Computed values

## rhombohedral Sr₃MgY₃S₈ (R3̄m), point defect N(S) (6-fold site), 1/16 substitution
DFT-PBEsol results
DOS near EF (about ±0.4 eV): 0.138 states/eV per atom

## 4H-tin disulfide, point defect Cd(Sn), 1/18 substitution
DFT (LDA) results
remark: doubtful: the moment doesn't fit the electron count, so bands are partly filled on this k-mesh
net magnetic moment of the simulation cell (spin only): 1.694 μ_B
maximum site-projected spin moment: 0.198 μ_B

## TiAl2 (Pmmn), neutral Al-on-Ti antisite, 24-atom cell
TPSS results
DOS near EF (about ±0.4 eV): 0.656 states/eV per atom

## triclinic K₄AsP₃H₄ (P1)
DFT-PBEsol results
formation energy from the elements: -0.3 eV per atom